Calculated properties

Calculations on an isolated pair of neutral Li and Lu atoms (lowest electronic state found, head-on collision, by centre-of-mass energy) with scalar-relativistic Hartree-Fock (remark: not checked against measurements) yield a distance of closest approach (at 1000 eV) of 0.3435 Å and a distance of closest approach (at 3000 eV) of 0.2166 Å.

Calculations on an isolated pair of neutral W and Bi atoms (lowest electronic state found, head-on collision, by centre-of-mass energy) with scalar-relativistic CCSD(T) (remark: not checked against measurements) yield a distance of closest approach (at 300 eV) of 1.041 Å.

With scalar-relativistic PBE0, we obtain for a neutral F atom interacting with a neutral Ni atom in vacuum (head-on impact, CM-frame energies, lowest electronic state obtained) (remark: not checked against measurements) a distance of closest approach (at 1 eV) of 1.298 Å, a distance of closest approach (at 3 eV) of 1.251 Å, a distance of closest approach (at 10 eV) of 1.144 Å, a distance of closest approach (at 30 eV) of 0.990 Å, a distance of closest approach (at 100 eV) of 0.771 Å and a distance of closest approach (at 300 eV) of 0.572 Å.

Calculations on an isolated pair of neutral Li and Mo atoms (lowest electronic state found, head-on collision, by centre-of-mass energy) with scalar-relativistic r2SCAN (remark: not checked against measurements) yield a distance of closest approach (at 1000 eV) of 0.3165 Å and a distance of closest approach (at 3000 eV) of 0.1823 Å.

Calculations on a neutral Rb atom interacting with a neutral Re atom in vacuum (head-on impact, CM-frame energies, lowest electronic state obtained) with scalar-relativistic PBE0 (remark: not checked against measurements) yield a distance of closest approach (at 300 eV) of 0.941 Å, a distance of closest approach (at 1000 eV) of 0.694 Å and a distance of closest approach (at 3000 eV) of 0.512 Å.

With scalar-relativistic ωB97M-V, we obtain for an isolated pair of neutral C and Pb atoms (lowest electronic state found, head-on collision, by centre-of-mass energy) (remark: not checked against measurements; lacks spin-orbit coupling, which matters here) a distance of closest approach (at 1 eV) of 1.605 Å, a distance of closest approach (at 3 eV) of 1.517 Å, a distance of closest approach (at 10 eV) of 1.351 Å, a distance of closest approach (at 30 eV) of 1.146 Å and a distance of closest approach (at 100 eV) of 0.894 Å.

With scalar-relativistic CCSD(T), we obtain for an isolated pair of neutral B and Cl atoms (lowest electronic state found, head-on collision, by centre-of-mass energy) (remark: not checked against measurements) a distance of closest approach (at 1 eV) of 1.246 Å, a distance of closest approach (at 3 eV) of 1.202 Å, a distance of closest approach (at 10 eV) of 1.098 Å, a distance of closest approach (at 30 eV) of 0.941 Å, a distance of closest approach (at 100 eV) of 0.705 Å and a distance of closest approach (at 300 eV) of 0.470 Å.

Calculations on a neutral Sr atom interacting with a neutral Tc atom in vacuum (head-on impact, CM-frame energies, lowest electronic state obtained) with scalar-relativistic Hartree-Fock (remark: not checked against measurements) yield a distance of closest approach (at 3000 eV) of 0.468 Å.

Calculations on a neutral Co atom interacting with a neutral Ge atom in vacuum (head-on impact, CM-frame energies, lowest electronic state obtained) with scalar-relativistic MP2 (remark: not checked against measurements; less sure, as one determinant describes the pair poorly) yield a distance of closest approach (at 100 eV) of 0.991 Å.

Calculations on a neutral Ni atom interacting with a neutral Xe atom in vacuum (head-on impact, CM-frame energies, lowest electronic state obtained) with scalar-relativistic MP2 (remark: not checked against measurements) yield a distance of closest approach (at 30 eV) of 1.346 Å and a distance of closest approach (at 100 eV) of 1.092 Å.

Calculations on a neutral Sr atom interacting with a neutral Bi atom in vacuum (head-on impact, CM-frame energies, lowest electronic state obtained) with scalar-relativistic MP2 (remark: not checked against measurements) yield a distance of closest approach (at 300 eV) of 0.998 Å, a distance of closest approach (at 1000 eV) of 0.739 Å and a distance of closest approach (at 3000 eV) of 0.534 Å.

Calculations on a neutral Sn atom interacting with a neutral Pt atom in vacuum (head-on impact, CM-frame energies, lowest electronic state obtained) with scalar-relativistic PBE0 (remark: not checked against measurements; lacks spin-orbit coupling, which matters here) yield a distance of closest approach (at 1 eV) of 1.881 Å, a distance of closest approach (at 3 eV) of 1.826 Å, a distance of closest approach (at 10 eV) of 1.696 Å, a distance of closest approach (at 30 eV) of 1.513 Å, a distance of closest approach (at 100 eV) of 1.259 Å and a distance of closest approach (at 300 eV) of 1.009 Å.

Calculations on a neutral Pd atom interacting with a neutral Sb atom in vacuum (head-on impact, CM-frame energies, lowest electronic state obtained) with scalar-relativistic Hartree-Fock (remark: not checked against measurements) yield a distance of closest approach (at 1 eV) of 2.133 Å, a distance of closest approach (at 3 eV) of 1.967 Å, a distance of closest approach (at 10 eV) of 1.736 Å, a distance of closest approach (at 30 eV) of 1.499 Å, a distance of closest approach (at 100 eV) of 1.232 Å and a distance of closest approach (at 300 eV) of 0.975 Å.

Calculations on a neutral Ba atom interacting with a neutral Hf atom in vacuum (head-on impact, CM-frame energies, lowest electronic state obtained) with scalar-relativistic LDA (remark: not checked against measurements; lacks spin-orbit coupling, which matters here) yield a distance of closest approach (at 1 eV) of 2.137 Å, a distance of closest approach (at 3 eV) of 2.021 Å, a distance of closest approach (at 10 eV) of 1.810 Å, a distance of closest approach (at 30 eV) of 1.558 Å, a distance of closest approach (at 100 eV) of 1.264 Å and a distance of closest approach (at 300 eV) of 1.001 Å.

With scalar-relativistic MP2, we obtain for a neutral Zr atom interacting with a neutral Ru atom in vacuum (head-on impact, CM-frame energies, lowest electronic state obtained) (remark: not checked against measurements; less sure, as one determinant describes the pair poorly; far from CCSD(T), as second order isn't enough) a distance of closest approach (at 1 eV) of 1.535 Å, a distance of closest approach (at 3 eV) of 1.508 Å, a distance of closest approach (at 10 eV) of 1.433 Å and a distance of closest approach (at 30 eV) of 1.305 Å.

With scalar-relativistic PBE0, we obtain for an isolated pair of neutral Cl and Xe atoms (lowest electronic state found, head-on collision, by centre-of-mass energy) (remark: not checked against measurements) a distance of closest approach (at 1 eV) of 2.290 Å, a distance of closest approach (at 3 eV) of 2.065 Å, a distance of closest approach (at 10 eV) of 1.765 Å, a distance of closest approach (at 30 eV) of 1.469 Å, a distance of closest approach (at 100 eV) of 1.154 Å and a distance of closest approach (at 300 eV) of 0.857 Å.